DFT results

Ir2I5Br (Cm) by DFT-HSE06 (remark: doubtful: it includes the strain energy of another functional's geometry) -> energy of formation -0.4 eV per atom
CaYSeS (R3m, no. 160) by DFT-PBEsol -> energy of formation -2.1 eV per atom